Simulation summary

[r²SCAN+U+rVV10] trigonal CaCl₆TlV (space group P312): N_V (300 K) = 6.4e+19 per cm³, spacing between the uppermost valence band and the next one of like spin = 0.14 eV, energy spacing ΔE between the α- and β-spin valence-band tops = 0.29 eV
[r2SCAN] rhombohedral CMn₂Zn (space group R-3m): logarithmic volume derivative of the magnetic moment = 0.89, inverse volume compressibility = 129 GPa
[r2SCAN] tetragonal GeHf₃O₈ (space group I-42m): effective mass of electrons = 1.50 mₑ
[r2SCAN] tetragonal In₃Zr₂ (space group P4/m): lightness in the CIE L*a*b* color space = 76, a* value = 0.00, CIELAB b* = -1, chroma C* = 1
[r2SCAN] hexagonal PtSb₂Ti₆ (space group P-62m): elastic constant C11 = 226 GPa, elastic constant C12 = 109 GPa, elastic constant C13 = 93.7 GPa, elastic constant C33 = 174 GPa, elastic constant C44 = 79.9 GPa
[r2SCAN] orthorhombic AlMnV₆ (space group Amm2): volume per atom = 13 Å3/atom
[r2SCAN] trigonal As₃HfY₂ (space group P-3m1): minimum Hf–As interatomic distance = 2.75 Å, minimum Y–As interatomic distance = 2.86 Å
[r2SCAN] CuNiPtS4 (space group Imma): n(Cu 3d) per atom summed over filled states = 9.6, occupied Cu 3d band center relative to the Fermi level = -2.51 eV, n(Ni 3d) per atom summed over filled states = 8.5, occupied Ni 3d band center relative to the Fermi level = -2.81 eV, n(Pt 5d) per atom summed over filled states = 8.2, occupied Pt 5d band center relative to the Fermi level = -4.65 eV
[r²SCAN+rVV10] trigonal BiRh₂Te₃ (space group P-3m1): lightness in the CIE L*a*b* color space = 79, a* value = -1, CIELAB b* = 0.00, chroma C* = 1
[r2SCAN] B₂Mo₅Si (T2): DOS at the Fermi level = 0.57 per eV per atom
[r2SCAN] tetragonal Cu₃NiPt₁₂ (space group P4/mmm): n(Ni 3d) per atom summed over filled states = 8.7, occupied Ni 3d band center relative to the Fermi level = -2.05 eV, n(Pt 5d) per atom summed over filled states = 9.0, occupied Pt 5d band center relative to the Fermi level = -3.49 eV, n(Cu 3d) per atom summed over filled states = 9.7, occupied Cu 3d band center relative to the Fermi level = -2.31 eV
[r2SCAN] TaAl4 (space group I4/m): 450 nm reflectance = 60 %, 550 nm reflectance = 57 %, 633 nm reflectance = 56 %, 650 nm reflectance = 56 %
[r2SCAN] monoclinic Al₂Pd₄Zn₃ (space group C2/m): formation energy from the elements = -0.7 eV atom⁻¹
[r²SCAN+rVV10 shifted to the HSE06 gap] YbI2 (space group P-3m1): photon energy hν at the 1 per micron onset of direct absorption = 3.12 eV, calculated absorption edge offset above E_g = 0.10 eV, photon energy hν at the 10 per micron onset of direct absorption = 3.20 eV, direct optical absorption coefficient α at λ = 589 nm = 0.00 per μm, maximum theoretical PV efficiency for a 0.5-micrometer-thick absorber (direct absorption only) = 3.1 %
[HSE06] orthorhombic SSeSi (space group Ima2): calculated minimum direct band gap = 3.48 eV, calculated energy gap including spin-orbit interaction = 3.20 eV
[r2SCAN] monoclinic GaSSc₄Se₂ (space group P2/m): K_0 = 83 GPa